Calculated properties

Q: What does PBEsol give for an Ag8Ba(021) slab (space group Cmcm)?
A: The specific surface energy is 0.83 J/m².

Q: What does r²SCAN+rVV10 give for an Au4Cs(001) slab (space group Fmmm) (another cut)?
A: The specific surface energy is 0.41 J/m².

Task: estimate the r²SCAN+rVV10 result for the (-211) surface of C10H17 (space group P-1).
Answer: specific surface energy 0.11 J/m²

Q: What does r²SCAN give for a PdNiHf2Ge2(110) slab (space group P-4m2) (no spin)?
A: The specific surface energy is 2.02 J/m².